First-principles data

* In-Ga-Zn oxide (amorphous, 4:1:1 metal atomic ratio), metal with a share of the trapped electrons at interstitial H (charge -1; with two electrons trapped on metals): LAK ΔSCF on r²SCAN geometries (remark: not checked against measurements; a learned potential made the glass; some sites may ionize in a larger cell; some sites aren't minima in HSE06; most sites include a lasting rearrangement of the glass; most sites are probably less stable than at charge +1) In 3d binding energy shift scatter (1σ, 46 sites where the selected atom is In) 0.33 eV